According to CCSD(T)//PBE0-D3(BJ), the gas-phase reaction GaMe2(NHtBu) → GaMe2 + NHtBu (remark: not checked against measurements) has a bond dissociation enthalpy at 298 K of 372.1 kJ/mol.
At the ωB97M-V//PBE0-D3(BJ) level, the gas-phase reaction Mo(NtBu)2(StBu)2 → Mo(NtBu)2(StBu) + StBu (remark: not checked against measurements) shows a bond dissociation enthalpy at 298 K of 325.9 kJ/mol, a Gibbs energy of reaction at 298 K and 1 bar of 263 kJ/mol, a Gibbs energy of reaction at 500 K and 1 bar of 217 kJ/mol and a Gibbs energy of reaction at 700 K and 1 bar of 171 kJ/mol.
According to ωB97M(2)//PBE0-D3(BJ), the gas-phase reaction Zn(iPr)2 → Zn(iPr) + iPr (remark: the same calculation in ωB97M-V missed its lab check) has a bond dissociation enthalpy at 298 K of 259.0 kJ/mol.
According to ωB97M(2)//PBE0-D3(BJ), the gas-phase reaction GeMe3Br → GeMe3 + Br has a bond dissociation enthalpy at 298 K of 380.4 kJ/mol.
According to CCSD(T)//PBE0-D3(BJ), the gas-phase reaction HfCp2Me2 → HfCpMe2 + Cp (remark: not checked against measurements) has a bond dissociation enthalpy at 298 K of 447.4 kJ/mol.
At the r²SCAN-D4//PBE0-D3(BJ) level, the gas-phase reaction Ag(dmamp) → Ag + dmamp (dmamp: 1-dimethylamino-2-methyl-2-propoxo) (remark: not checked against measurements) shows a bond dissociation enthalpy at 298 K of 187.6 kJ/mol.
At the ωB97M(2)//PBE0-D3(BJ) level, the gas-phase reaction TaCl4(OEt) → TaCl4 + OEt (remark: not checked against measurements) shows a bond dissociation enthalpy at 298 K of 400.5 kJ/mol.
According to CCSD(T)//PBE0-D3(BJ), the gas-phase reaction AlEt3(thf) → AlEt3 + THF (thf: tetrahydrofuran) has a bond dissociation enthalpy at 298 K of 100.7 kJ/mol.
According to ωB97M(2)//PBE0-D3(BJ), the gas-phase reaction Sb(OH)3 → Sb(OH)2 + OH (remark: not checked against measurements) has a bond dissociation enthalpy at 298 K of 383.7 kJ/mol.
At the ωB97M(2)//PBE0-D3(BJ) level, the gas-phase reaction CH3Br → CH3 + Br shows a bond dissociation enthalpy at 298 K of 293.0 kJ/mol.
At the r²SCAN-D4//PBE0-D3(BJ) level, the gas-phase reaction GeCl2(OH)2 → GeCl(OH)2 + Cl shows a bond dissociation enthalpy at 298 K of 378.7 kJ/mol.
According to PBE0-D3(BJ), the gas-phase reaction ZnCl(NEtMe) → ZnCl + NEtMe (remark: not checked against measurements) has a bond dissociation enthalpy at 298 K of 266.8 kJ/mol and a reaction entropy at 298 K and 1 bar of 166 J/(mol K).
According to r²SCAN-D4//PBE0-D3(BJ), the gas-phase reaction V(SH)4 → V(SH)3 + SH (remark: not checked against measurements) has a bond dissociation enthalpy at 298 K of 282.7 kJ/mol.
At the PBE0-D3(BJ) level, the gas-phase reaction WCl2(NMe2)4 → WCl2(NMe2)3 + NMe2 (remark: not checked against measurements) shows a bond dissociation enthalpy at 298 K of 170.6 kJ/mol and a reaction entropy at 298 K and 1 bar of 207 J/(mol K).
At the r²SCAN-D4//PBE0-D3(BJ) level, the gas-phase reaction ScCl3(PMe3) → ScCl3 + PMe3 (remark: not checked against measurements) shows a bond dissociation enthalpy at 298 K of 152.5 kJ/mol.
At the ωB97M(2)//PBE0-D3(BJ) level, the gas-phase reaction YCl2 → YCl + Cl (remark: not checked against measurements) shows a bond dissociation enthalpy at 298 K of 477.6 kJ/mol.
According to ωB97M(2)//PBE0-D3(BJ), the gas-phase reaction Zr(OEt)4 → Zr(OEt)3 + OEt (remark: not checked against measurements) has a bond dissociation enthalpy at 298 K of 470.6 kJ/mol.
According to PBE0-D3(BJ), the gas-phase reaction Li(thd) → Li + thd (thd: 2,2,6,6-tetramethyl-3,5-heptanedionato) (remark: not checked against measurements) has a bond dissociation enthalpy at 298 K of 473.2 kJ/mol and a reaction entropy at 298 K and 1 bar of 155 J/(mol K).
At the ωB97M(2)//PBE0-D3(BJ) level, the gas-phase reaction SnH3(OMe) → SnH2(OMe) + H shows a bond dissociation enthalpy at 298 K of 311.9 kJ/mol.
According to ωB97M-V//PBE0-D3(BJ), the gas-phase reaction SiF3Cl → SiF2Cl + F has a bond dissociation enthalpy at 298 K of 670.4 kJ/mol, a Gibbs energy of reaction at 298 K and 1 bar of 624 kJ/mol, a Gibbs energy of reaction at 500 K and 1 bar of 592 kJ/mol and a Gibbs energy of reaction at 700 K and 1 bar of 560 kJ/mol.
At the ωB97M-V//PBE0-D3(BJ) level, the gas-phase reaction PCl2(NHtBu) → PCl2 + NHtBu (remark: not checked against measurements) shows a bond dissociation enthalpy at 298 K of 327.1 kJ/mol, a Gibbs energy of reaction at 298 K and 1 bar of 270 kJ/mol, a Gibbs energy of reaction at 500 K and 1 bar of 230 kJ/mol and a Gibbs energy of reaction at 700 K and 1 bar of 190 kJ/mol.
According to PBE0-D3(BJ), the gas-phase reaction Ti(NMe2)3 → Ti(NMe2)2 + NMe2 (remark: not checked against measurements) has a bond dissociation enthalpy at 298 K of 333.1 kJ/mol and a reaction entropy at 298 K and 1 bar of 191 J/(mol K).
According to PBE0-D3(BJ), the gas-phase reaction Ti(NiPr2)(OMe)3 → Ti(OMe)3 + NiPr2 (remark: not checked against measurements) has a bond dissociation enthalpy at 298 K of 279.7 kJ/mol and a reaction entropy at 298 K and 1 bar of 228 J/(mol K).
According to ωB97M(2)//PBE0-D3(BJ), the gas-phase reaction SiMe2(NH2)2 → SiMe(NH2)2 + Me has a bond dissociation enthalpy at 298 K of 395.3 kJ/mol.